Calculated properties

the third transition state in the aqueous cleavage of the Si-N bond of Si(NHSiH3)(NH2)2-NH2 (a cluster model of silicon nitride) by F⁻, 3 further explicit waters, etchant at 1 mol/L, associative path; at this point: Si-N breaks
functional: B3LYP-D4/C-PCM
length of the Si–N bond to the leaving group: 2.708 Å
imaginary frequency magnitude: 88 cm^-1

a-InGaZnO₄ (cooling rate 3 K/ps), Zn atom (neighbours O at 1.94, 1.96, 2.11, 2.18 and 2.39 Å; nearest metal Ga at 2.87 Å; 2.77 Å from the defect) at interstitial H (charge 0; as H on metal; nearest metals Zn at 1.8 Å, Zn at 1.9 Å, Ga at 2.5 Å, Zn at 2.8 Å and Ga at 3.2 Å)
functional: HSE06 on r²SCAN geometries
remark: a learned potential made the glass; the structure isn't a minimum in HSE06; this form is never the stable one in HSE06
s-orbital spin population in the atom's PAW sphere: -0.002 electrons
p contribution to the atom's net spin in its projector augmented-wave (PAW) sphere: -0.002 electrons
d contribution to the atomic spin moment inside the PAW sphere: 0.000 electrons

oxidative attack of peracetic acid on the Ge–Si bond of Ge(SiH₃)₂(OH)–SiH₃ (a cluster mimicking SiGe) in aqueous medium, 3 more waters included explicitly, 1 mol dm⁻³ etchant, oxidation proceeds stepwise
functional: ωB97M-V/SMD//B3LYP-D4
remark: this method missed its lab check; the change with temperature is unreliable; the vibrations don't confirm a saddle; ωB97M-V's barriers for Ge and SiGe are far above those from measured etch rates
ΔG‡ at 80 °C (maximum rise in G from the reactants or any prior minimum): 83.7 kJ/mol
decadic logarithm of the Eyring–Polanyi rate per bond in s⁻¹ at 80 °C with etchant at 1 mol dm⁻³: 0.5

bare (100) surface of MgO, etch step *OH + *OH → *O + H2O(g) (H2O forming from OH and a neighbouring OH; once the site has reacted with 2 HBr), A_cell = 1.41 nm²
functional: HSE06-D3(BJ)//r²SCAN+rVV10
remark: not checked against measurements; may include halogens' moves to other cations; other bonds change too; the initial surface may have a lower form
reaction energy (to the separated products, at the best site found): 1.80 eV

pristine Ru(0001), reaction Ti(NMe2)4 → Ti(NMe2)3* + NMe2* (Ti(NMe2)4 = tetrakis(dimethylamido)titanium) at a full inhibitor layer of aniline (bound by aniline → C6H6N* + ½ H2; 1.9 per nm²), in-plane cell area 1.57 nm²
functional: optB88-vdW//r²SCAN+rVV10
remark: not checked against measurements
energy change of reaction from isolated reactants to adsorbed products: -0.50 eV

zinc blende Al₀.₆₇Sc₀.₃₃N co-doped with 8.33% Mg and 8.33% Hf on the cation sites, zero stress, one Al₂₄Sc₁₆Hf₄Mg₄N₄₈ special quasirandom structure (SQS)
functional: HSE06 on r²SCAN+rVV10 geometries
remark: this method missed its lab check
calculated E_gap (counting any defect levels): 3.20 eV

the product complex of the gas-phase ligand exchange TiF4 + Zn(C2H5)2 → Ti(C2H5)F3 + Zn(C2H5)F, singlet
functional: PBE0-D3(BJ)//ωB97X-D3(BJ)
remark: not checked against measurements
enthalpy at 298 K with respect to the infinitely separated reactants: -24.3 kJ/mol

aqueous conversion of [Ag(C2H3O2)(H2O)2] (T-shaped, singlet, ligand bound by 1 carboxyl O) to [Ag(C2H3O2)(H2O)] (linear, singlet, ligand bound by 1 carboxyl O), balanced by liquid water; ligand, in any protonation state: acetate
functional: ωB97M-V/SMD//B3LYP-D4 with 12 explicit outer waters and a learned potential's vibrations
remark: not checked against measurements; unsure by about 10 kJ/mol
ΔG° at 25 °C: 3.0 kJ/mol

clean C54-TiSi₂(001), F atom (bonded to C; F-C 1.35 Å; one of 2 alike) of intact adsorbed hexafluorobutadiene, θ = 0.64 nm⁻²
functional: PBEsol ΔSCF on r²SCAN+rVV10 geometries
remark: not checked against measurements; the thin slab distorts; the surface is metastable, as it has a lower form; at best metastable, as a reacted form is lower
chemical shift ΔEb of the F 1s photoelectron line against C₄F₆ vapour (F on C, 1.31 Å from its non-hydrogen neighbour) once the substrate's work function before adsorption is added: -3.74 eV

N on O's site in amorphous In-Ga-Zn oxide (In:Ga:Zn = 2:1:1), at an O site originally bonded to Zn at 1.92 Å, Zn at 2.02 Å, In at 2.09 Å, In at 2.15 Å
functional: DD-PBE0
remark: a learned potential made the glass; not checked against measurements, and a related check on crystals missed; one site in one model
(+/−) charge transition level below the CBM: 1.23 eV
(+/−) charge transition level above the VBM: 1.85 eV

gas-phase adduct of IrCl₃ with SiH₄ preceding oxidative addition to form IrH(SiH₃)Cl₃, S = 1
functional: ωB97M-V//ωB97X-D3(BJ)
remark: not checked against measurements; strong spin-orbit coupling is left out
enthalpy at 298 K with respect to the infinitely separated reactants: -3.8 kJ/mol

gas-phase reaction WOBr4 + SiH4 → W(O)HBr3 + SiH3Br
functional: transition-state theory on CCSD(T)//PBE0-D3(BJ)
remark: not checked against measurements
log10(k′/s⁻¹), with k′ the pseudo-first-order rate constant at 100 Pa co-reactant and 200 °C: -5.4
log10(k′/s⁻¹), with k′ the pseudo-first-order rate constant at 100 Pa co-reactant and 300 °C: -4.0
log10(k′/s⁻¹), with k′ the pseudo-first-order rate constant at 100 Pa co-reactant and 400 °C: -3.0

AlH₂F* → AlHF* + H* on Rh(111)
functional: optB88-vdW//rev-vdW-DF2
remark: this method puts whole depositions too far uphill; a bond is so stretched that an adsorbate may be little more than its pieces
reaction energy with each species adsorbed separately: -0.04 eV

SiF₂ adspecies on the Si termination of TaSi₂(101̄2)
functional: optB88-vdW//rev-vdW-DF2
remark: the same calculation in rev-vdW-DF2 missed its lab check
ΔE_ads (negative for stable adsorption): -1.70 eV
ΔE_form with HF, SiH₄ and H₂ gases as the energy reference: -2.89 eV

polar o-HfO₂ with 9.38% of the cations replaced by Ce, stress-free, one Hf₂₉Ce₃O₆₄ SQS, monodomain, 1 = long axis, 3 = polarization direction with fluorite as the nonpolar reference
functional: PBEsol
remark: not checked against measurements
elastic constant C11: 368 GPa
elastic constant C22: 386 GPa
elastic constant C33: 379 GPa
elastic constant C23: 136 GPa
elastic constant C13: 121 GPa
elastic constant C12: 150 GPa

the reaction Ti(C2H4)Cl3* → TiCl3* + C2H4* on Al-terminated γ-TiAl(110)
functional: harmonic transition-state theory on r²SCAN+rVV10//rev-vdW-DF2
remark: the same calculation in rev-vdW-DF2 missed its lab check on barriers; the slab's lower magnetic state isn't used
log10 kf(200 °C) in s⁻¹: 5.8
log10 kf(300 °C) in s⁻¹: 7.1
log10 kf(400 °C) in s⁻¹: 8.0